Simulation summary

monoclinic ZrO₂, Sr–vacancy complex (Sr_Zr–Va_O), charge +1, spin 1/2, on the O site with 3 Zr at a mean 2.09 Å, about C1 symmetry, nucleus: Zr with 7 O at 2.03 to 2.26 Å, 2.17 Å from the atom with the most spin by PBEsol on HSE06 geometries (remark: this charge is never the stable one) → ⁹¹Zr quadrupole coupling constant C_Q 13.4 MHz, Voronoi atomic spin population ρ -0.005 electrons
m-HfO₂, Ta–Zr complex (Ta_Hf–Zr_Hf), charge 0, spin 1/2, about C1 symmetry, nucleus: Zr with 7 O at 2.04 to 2.28 Å, part of the defect, 3.4 Å from the atom with the most spin by hybrid DFT (HSE06) (remark: not checked against measurements) → ⁹¹Zr quadrupole coupling constant C_Q -20.3 MHz, electric field gradient asymmetry parameter 0.32
ordered Hf₀.₅Zr₀.₅O₂ (Pc, #7), Ga–H complex (Ga_Hf–Hᵢ), polar orthorhombic phase, Hf and Zr in alternate (001) planes, charge +1, spin 1/2, about C1 symmetry, nucleus: Zr with 7 O at 2.04 to 2.28 Å, 2.14 Å from the atom with the most spin by hybrid DFT (HSE06) (remark: a lower, rearranged state exists; the sign means little, as η is near 1) → ⁹¹Zr quadrupole coupling constant C_Q 14.5 MHz, electric field gradient asymmetry parameter 1
zircon (ZrSiO₄), N–P complex (N_O–P_Si), charge +1, spin 1/2, about Cs symmetry, nucleus: Zr with 7 O at 2.09 to 2.30 Å and 1 N at 2.26 Å, 2.26 Å from the atom with the most spin by r²SCAN on HSE06 geometries → ⁹¹Zr quadrupole coupling constant C_Q -18.9 MHz, Voronoi atomic spin population ρ -0.008 electrons